First-principles data

| compound | case | theory | remark | result |
|---|---|---|---|---|
| CH3CH(CH3)OH(ads) → CH3CH(CH2)OH(ads) + H(ads) on Mo(110) at a CH2CHCHCH2 precoverage of 1.8 nm⁻² | supercell area of 1.12 nm² | optB88-vdW//rev-vdW-DF2 | the same calculation in rev-vdW-DF2 missed its lab check on clean surfaces' barriers; the layer has a lower arrangement that the search missed | activation energy from the adsorbed reactant 0.69 eV; transition-state energy relative to that on the clean surface, both referenced to the gas phase 0.12 eV |
| reaction Co(Me-amd)2* → Co(CH3NC(CH2)NCH3)(Me-amd)* + H* on Si-terminated CoSi2(111) precovered with 2.0 Me-amd per nm² | 1.49 nm² cell, Me-amd: N,N'-dimethylacetamidinate | RPBE//rev-vdW-DF2 | the layer rearranges into a higher form than its reference, and a lower one may exist; the reactant is unbound in this method, so this means little | activation energy from the adsorbed reactant 1.17 eV |
| reaction Ru(acac)3* → Ru(CH3C(O)CHC(CH2)O)(acac)2* + H* on Al/Ru-terminated RuAl(110) | acac: acetylacetonate | optB88-vdW//rev-vdW-DF2 | the same calculation in rev-vdW-DF2 missed its lab check; the barrier may be far too high, as the path may not begin at the reactant's lowest pose | activation energy from the adsorbed reactant 0.45 eV; E_a,app (from the gas-phase reactant) -3.56 eV |
| loss of the Cp ligand from surface-bound AlCpCl2, with AlCl2 and Cp both left adsorbed, on Al/Rh-terminated RhAl(110) | - | r²SCAN+rVV10//rev-vdW-DF2 | the same calculation in rev-vdW-DF2 missed its lab check; an adsorbate's ring lies on the surface, and has nearly left its metal | activation energy from the adsorbed reactant 0.41 eV |
| reaction AlH(iPr-amd)* → Al(iPr-amd)* + H* on Co(0001) | iPr-amd: N,N'-diisopropylacetamidinate | rev-vdW-DF2 | this method missed its lab check | activation energy from the adsorbed reactant 0.28 eV |
| surface decomposition of C2H2* to CHC* + H* on the Al termination of NiAl(100) | - | RPBE//rev-vdW-DF2 | - | activation energy from the adsorbed reactant 1.54 eV; E_a,app (from the gas-phase reactant) -0.99 eV |
| reaction Ti(CH3)2Cp2* → Ti(CH2)(CH3)Cp2* + H* on Si-terminated C54-TiSi2(111) precovered with 8.8 Cl per nm² | supercell area of 1.82 nm² | r²SCAN+rVV10//rev-vdW-DF2 | the same calculation in rev-vdW-DF2 missed its lab check on clean surfaces' barriers; the surface itself rearranges; the layer rearranges into a lower form than its reference; the barrier may be far too high, as the path may not begin at the reactant's lowest pose; counts from the reactant's rearranged layer; the top may be too high, as its layer is in a higher form than the reactant's; may include a further rebuilding of the surface; only an estimate, as no saddle converged | activation energy from the adsorbed reactant 3.22 eV |
| *Ir(CH2CHCH2)2 → *Ir(CH2CHCH2)(CH2CHCH) + *H over Ir(111) | - | optB88-vdW//rev-vdW-DF2 | the same calculation in rev-vdW-DF2 missed its lab check | activation energy from the adsorbed reactant 0.51 eV |